r²SCAN+rVV10 run on (11-20)-oriented BaOsCoO6 surface (P312), thickness t = 10.2 Å finished: net magnetic moment = 0.11 μB/atom
r²SCAN run on calcium nitride fluoride (Ca2NF) (Fd-3m), (001) surface plane, thickness t = 4.9 Å finished: surface energy = 0.68 J/m2
r²SCAN+rVV10 run on Cu2CrS4 (I-42m), 2D sheet, 2-layer-thick film finished: cleavage energy = 0.37 J/m2
PET-OMAD-S (machine-learned potential) run on PbCdSeTe (R3m), Te-site As, 1/7 substitution finished: substitution energy = 1.19 eV
HSE12 run on (100)-oriented perovskite gadolinium manganite surface, thickness t = 11.1 Å (remark: not the ground state) finished: largest spin moment on one atom = 6.953 μB
SevenNet-l3i5 (machine-learned potential) run on (001)-oriented LaZn2In surface (Pmma), thickness t = 23.0 Å finished: surface energy = 0.26 J/m2
BLYP run on Zn2Ga2Al3 (C2/m), (100) surface, 22.8 Å film finished: density of states within about 0.2 eV of the Fermi level = 0.368 states/eV per atom
HSE03 run on (010)-oriented Ru3Pt2Ni surface (Cm), thickness t = 5.4 Å (remark: doubtful) finished: work function = 4.70 eV
SevenNet-l3i5 (machine-learned potential) run on Pb2SnSTe2 (Cm) finished: volume = 31.6 Å³/atom
AM05 run on Ga3Al3PAs5 (P1), neutral As vacancy (site 1 of 5), relative to the pure elements, supercell of 24 atoms (remark: doubtful: it includes the strain energy of another functional's geometry) finished: formation energy = 3.19 eV
SOGGA11 run on BaCu2O3 (Cmmm), neutral O vacancy (3-fold site), 36-atom supercell finished: density of states within about 0.4 eV of the Fermi level = 0.301 states/eV per atom
r²SCAN run on (10-10)-oriented Y2SiSe surface (R-3m), thickness t = 3.5 Å finished: density of states within about 0.2 eV of the Fermi level = 0.535 states/eV per atom